Simulation summary

RPBE run on ScCuTe₂(112̄0) surface (P3m1), 8.5 Å thick (remark: doubtful: it includes the strain energy of another functional's geometry) finished: surface formation energy = 0.26 J m⁻²
rev-vdW-DF2 run on V2MoReS8, sheet finished: formation energy per atom = -0.95 eV per atom
PBE run on fluorite-type CoSi2 (Fm-3m) finished: a-axis lattice constant = 5.359 Å, ρ_calc = 4.969 g/cm3, average nearest-neighbor distance = 2.320 Å, mean interatomic distance between cobalt and its 8 nearest neighbouring atoms = 2.320 Å; vs lab value: a = 5.37 Å (CaF2 type), density = 4.95 g/cm³ (cubic)
PBEsol run on Fe₃CoPdNi (Amm2) finished: density of electronic states g(E) within roughly 0.2 eV on either side of the Fermi level = 0.890 states/eV per atom, spin polarization P close to the Fermi level = -66.21 %, maximum local spin moment = 2.817 Bohr magnetons
HSE06 run on rock-salt PbTe (Fm-3m), (001) surface, 19.3 Å film finished: E_vac − E_VBM = 4.88 eV; vs lab value: PbTe (Fm-3m): ionisation energy = 5 eV (photoemission threshold)
PW91 run on Al, film with its surfaces parallel to the (110) planes, thickness of about 7 Å, with substitution of the outermost Al by Fe finished: magnetization M = 0.43 μB per atom
MACE-MPA-0+D3(BJ) (machine-learned potential) run on In2GaP3 (Imm2), (010) surface, 12.1 Å film finished: surface formation energy = 0.84 J m⁻²
rev-vdW-DF2 run on Ag (Fm3̄m), neutral Cᵢ, cell size N_atoms = 27 (remark: doubtful) finished: density of electronic states g(E) within roughly 0.4 eV on either side of the Fermi level = 0.317 states/eV per atom
PBE run on Fe₂Ni₃(001) surface (Immm), 12.6 Å thick finished: electron work function = 4.46 eV
PBE run on TiNbAlC(112̄0) surface (P6̄m2), 6.2 Å thick finished: electron work function = 3.41 eV
rSCAN run on Ga5Sb2P2As (P1) (remark: doubtful: it includes the strain energy of another functional's geometry) finished: formation energy referenced to the I4̄ phases of Ga₅P₄As and Ga₅Sb₄As = 26.88 meV per atom
PBEsol+D3 run on InAl₂BP₄(112̄0) surface (P3m1), 5.6 Å thick finished: E_vac − E_VBM = 5.09 eV